When an interfacial As-vacancy–2F complex at the Al2O3/GaAs(001) interface with As termination (0.7 Å deep in GaAs, interface 1, top As-terminated GaAs(001)/Al2O3 interface) is calculated with HSE (remark: one site in one model; shallow levels aren't counted; includes a wider rearrangement of the stack; the defect moves or rebonds away from this site), the stable charge with the Fermi level at the VBM of GaAs is 1 e and the stable charge with the Fermi level at the CBM of GaAs is -1 e.